Simulation summary

Sc₂AlN₃ (P2₁/m), (100) surface plane, 10.6 Å film; r2SCAN; work function 3.55 eV
chalcopyrite zinc silicon phosphide, Pt_Zn center, 25% Pt; PBEsol; lattice constant a 5.369 Å; lattice constant c 10.38 Å; mean distance from the doped site to its 4 nearest neighbours 2.308 Å; change in volume per atom -0.308 %
HfTaSi (P4/nmm), (100) surface plane, 5.7 Å film; rev-vdW-DF2; work function 4.36 eV
In₆P₄AsSb (P3m1), Si_As center, 1 in 4; SevenNet-0+D3(BJ) (machine-learned potential); substitution energy 0.93 eV
Mg₂GaAl₂ (P2/m), (001) surface plane, 13.8 Å film; r2SCAN; work function 4.22 eV
Hf₁₀MoGe₅ (Amm2), far pair; r2SCAN+SOC (remark: doubtful: it includes the strain energy of another functional's geometry); interaction energy of the pair (negative for attraction) 0.368 eV
Nb₅Mo₄ (P-3m1), (10-10) surface plane, 7.8 Å film; LDA; work function 4.12 eV
Cd₂HgS₃ (Cmc2₁), (010) surface plane, 10.8 Å film; HSE06; ionization potential 6.37 eV
MgY₂ (Cmcm), (001) surface plane, 8.1 Å film; SG4; work function 3.41 eV
Cd4S3Te (Cm); r2SCAN+rVV10; calculated smallest direct gap 0.825 eV
PbSb2O6-type manganese antimonate, (11-20) surface plane, 7.8 Å film; HSE12s; largest spin moment on one atom 4.485 μB
Co₆Ge₂Si (P-62m); PBEsol; energy of formation -0.24 eV per atom
sodium thioarsenate (Pmn2₁); HSE06; lattice constant a 8.589 Å; lattice constant b 7.408 Å; lattice constant c 6.841 Å; density 2.076 g/cm³; mean distance to the nearest neighbour 2.372 Å; mean distance from As to its 4 nearest neighbours 2.163 Å
SnPtS2Te2 (P3m1), As substituting for S (site 1 of 2), 1 in 8; r2SCAN+rVV10; density of states within about 0.4 eV of the Fermi level 0.214 states/eV per atom
ZnIn₇ (Fm-3m), Mg_Zn center, 1 in 4; r2SCAN (remark: doubtful); density of states within about 0.4 eV of the Fermi level 0.508 states/eV per atom
Hf₂Ti₅N₇ (R-3m), P_N center (site 4 of 4), 4.76% P; HSE06; density of states within about 0.4 eV of the Fermi level 0.297 states/eV per atom